Calculated properties

Formula, Space group, System, Theory, Remark, Result
reaction of aqueous F⁻ and NH₄⁺ with Si(SiH₃)F₂-H that breaks its Si-H bond (a cluster representing silicon), -, "microsolvated by 3 additional H2O, c(preassociated etchant) = 1 mol/L, associative path", DLPNO-CCSD(T)/CBS//B3LYP-D4 plus ωB97M-V/SMD solvation, this method missed its lab check, "relative Gibbs energy of the pre-reactive complex (25 °C, separated reactants as zero) 32.5 kJ mol⁻¹; Gibbs energy of the first transition state relative to the separated reactants (Si-F forms and Si-O forms, 25 °C) 63.5 kJ/mol; free energy ΔG of the reaction intermediate referenced to infinitely separated reactants (adduct, 25 °C) 24.7 kJ mol⁻¹; ΔG(separated reactants → TS2) at 25 °C (3 H transfers with Si–H bond breaking) 85.4 kJ mol⁻¹; relative free energy of the product complex (PC) at 25 °C, with the sum of the isolated reactants set to zero -103.2 kJ mol⁻¹"
wurtzite BeO, No. 186, Fe substitutional on Be (Fe_Be), hybrid DFT (HSE06), a charge may not be stable; this method missed its lab check, lowest charge state that is stable -3 e
"indium gallium oxide (amorphous, 1 In per 2 Ga)", -, metal with a share of the trapped electrons at an O vacancy (charge 0), DFT (r2SCAN), such values missed their lab check; a learned potential made the glass; some sites may ionize in a larger cell; some sites include a lasting rearrangement of the glass, mean absolute ⁷¹Ga quadrupolar coupling constant C_Q over 38 sites where that atom is Ga 20.5 MHz; lower end of the range of unsigned ⁷¹Ga quadrupole couplings C_Q at 38 such gallium sites 6.5 MHz; magnitude of the strongest ⁷¹Ga NMR quadrupolar coupling C_Q among 38 such Ga sites 34.8 MHz; 1σ scatter in the magnitude of C_Q(⁷¹Ga) over 38 sites occupied by Ga 7.3 MHz; average magnitude of ⁷¹Ga C_Q in GaO_3 environments (32 sites) 21.5 MHz; average magnitude of ⁷¹Ga C_Q in GaO_4 environments (6 sites) 14.7 MHz
the reaction Si3H8* → SiH3SiH2SiH2* + H* on Co/Si-terminated CoSi(100) precovered with 4.3 PF3 per nm², -, 1.17 nm² cell, rev-vdW-DF2, this method missed its lab check on clean surfaces' barriers, activation energy (E_a) relative to the adsorbed reactant state 0.12 eV; E_TS − E(gas-phase reactant) -1.06 eV